| Crystal | Space group | System | Theory | Remark | Result |
|---|---|---|---|---|---|
| CaMnF5 | C2/c | Zn atom occupying a Mn lattice site, 1-in-4 replacement | DFT-HSE06 | not the ground state; doubtful | calculated largest gap near E_F 1.871 eV |
| TiSnS3Se | - | neutral S vacancy (site 2 of 3) in a sheet, 36-atom cell | DFT-HSE06 | - | calculated largest gap near E_F 0.260 eV; calculated E_LUMO − E_HOMO 0.000 eV |
| CsNaPb2Br6 | R3 | - | DFT-PBEsol | - | calculated largest gap near E_F 2.395 eV; calculated E_LUMO − E_HOMO 2.395 eV |
| Ga2Al3PAs4 | Imm2 | - | DD-r2SCANH | - | calculated largest gap near E_F 2.235 eV; calculated E_LUMO − E_HOMO 2.235 eV |
| Ag2Ga2STe3 | C2 | - | HISS | - | calculated largest gap near E_F 1.758 eV; calculated E_LUMO − E_HOMO 1.758 eV |
| SnGe9Si2 | Cm | neutral antisite Si on the Ge sublattice (site 8 of 9), 36 atoms per supercell | r2SCAN0 | - | calculated largest gap near E_F 1.192 eV; calculated E_LUMO − E_HOMO 1.192 eV |
| Ba2ZnO2Cl2 | C2/m | neutral Zn vacancy, 28-atom cell | DFT-r2SCAN | - | calculated largest gap near E_F 3.030 eV; calculated E_LUMO − E_HOMO 1.326 eV |
| Sr3Sc4O9 | R3 | Ca atom occupying a Sc lattice site (site 2 of 4), 1-in-8 replacement | DFT-HSE06 | - | calculated largest gap near E_F 4.275 eV; calculated E_LUMO − E_HOMO 0.561 eV; net magnetic moment of the simulation cell (spin only) 1 μB; maximum atom-resolved spin moment 0.286 μB |